formula & space group & case & theory & ionization energy [eV] \\
\hline
LiAsSe2 & Cc & (010) surface, 10.8 Å film & PBEsol & 5.21 \\
lead oxide PbO & P4/nmm & atomically thin sheet, N = 4 layers & rVV10 & 4.36 \\
Ge1 Si4 Sn1 & Imm2 & (010) surface plane, H-passivated thin film, t = 4.0 Å & PBEsol & 4.76 \\
cubic Ag$_2$O & Pn$\bar{3}$m & (111) surface plane, slab thickness = 10.9 Å & LDA & 5.44 \\
ordered GaAs$_{0.8}$Sb$_{0.2}$ & Imm2 & (100) surface plane, slab thickness = 8.2 Å & PBE & 4.80 \\
Cd2AsBr & P3m1 & (11-20) surface, 8.9 Å film & HSE06 & 5.53 \\
alpha-Ga$_2$O$_3$ & R$\bar{3}$c & (0001) surface plane, slab thickness = 4.5 Å & PBE+D3(BJ) & 6.19 \\
InAlSb2 & R3m & (11-20) surface, 9.1 Å film & PBEsol & 4.80 \\